DFT results

Q: What does DFT-LDA give for Co$_{6}$ZrSiGe$_{5}$ [P6mm] (+3% biaxial strain in the (0001) plane)?
A: The calculated bandgap energy is 0.0 eV.

Q: What does GGA-PBEsol give for SiO$_{2}$ [Pna2$_{1}$]?
A: The lattice parameter a is 5.086 Å, the lattice parameter c is 5.030 Å, the mass per unit volume is 2.224 g/cm³, the average nearest-neighbor distance is 1.630 Å, the shortest O–neighbor distance in the first coordination shell is 1.630 Å and the d$_{max}$ from O to its first coordination shell is 1.632 Å.
As measured, SiO2 (hexagonal quartz-like) has a density of 2.65 g/cm³.

Task: estimate the HSE result for Fe2TeO6 [P42/mnm] (spins ferromagnetic).
Answer: largest on-site spin moment 0.882 μB
Experimentally, Fe2TeO6 (tetragonal, P42/mnm) has an ordered moment of 4.2 μB (for Fe, neutron diffraction).

Task: estimate the GGA-PBE result for TaVN2 [Pmm2] (-1% uniaxial strain along [100]) (remark: doubtful).
Answer: electronic density of states near the Fermi level (within about 0.2 eV) 0.100 states/eV per atom

Q: What does HSE give for perovskite BaSnO$_{3}$?
A: The calculated bandgap energy is 2.5 eV.
Experiment gives it a band gap of 3.0 eV (perovskite, approximate).

Task: estimate the mBJ result for SrCu$_{2}$B$_{2}$O$_{6}$ [I4/mcm] (remark: not the ground state; doubtful).
Answer: magnetization M 0.2 μ_B/atom

Task: estimate the HSE06@PBE result for Na$_{3}$NbO$_{8}$ [I-42m] (+2% biaxial strain in the (001) plane, other dimensions held).
Answer: calculated smallest valence-to-conduction band gap at the same k-point 5.086 eV

Q: What does GGA-PBE give for Ru3RhCo2Al6 [Cm] (-3.6% biaxial strain in the (001) plane, other dimensions held)?
A: The calculated bandgap energy is 0.0 eV.

Q: What does CHGNet 0.3.0+D3(BJ) (machine-learned potential) give for MgHgI$_{4}$ [P-4m2] (+0.75% biaxial strain in the (001) plane) (remark: without LO-TO splitting)?
A: The highest optical phonon frequency at Γ is 272 1/cm.

Q: What does WC give for L12 LuAl$_{3}$ [Pm-3m]?
A: The electronic density of states near the Fermi level (within about 0.2 eV) is 0.331 states/eV per atom.

Q: What does PBE0@PBE give for CdF$_{2}$ [P4$_{2}$/mnm]?
A: The calculated bandgap energy is 5.7 eV.
As measured, CdF2 (Fm-3m) has a band gap of 8.0 eV (approximate value).

Q: What does r²SCAN give for KO3Br [R3m] (+3% shear strain between [0001] and [11-20])?
A: The electron effective mass is 0.71 m0.

Q: What does r²SCAN give for Ba$_{4}$AgV$_{3}$O$_{12}$ [Im-3m]?
A: The largest on-site spin moment is 0.000 μB.

Task: estimate the GGA-PBE result for TiWO$_{5}$ [I4mm].
Answer: formation enthalpy -2.5 eV atom⁻¹

Task: estimate the GGA-PBEsol result for CoFe [R-3m].
Answer: electronic density of states near the Fermi level (within about 0.2 eV) 1.144 states/eV per atom, avg. Fermi velocity v$_{F}$ 2.824 10⁵ m/s, degree of spin polarisation around E$_{F}$ -59.22 % and largest on-site spin moment 2.498 μB
Experimentally, CoFe (Pm-3m) has an ordered moment of 2.9 μB (for Fe, ordered alloy, neutron diffraction and magnetometer).

Task: estimate the SevenNet-0+D3(BJ) (machine-learned potential) result for In$_{6}$GaPAs$_{6}$ [Imm2] (+3.6% shear strain between [010] and [001]).
Answer: energy difference ΔE with respect to the unstrained lattice 2.456 meV per atom and shear stress component 0.802 GPa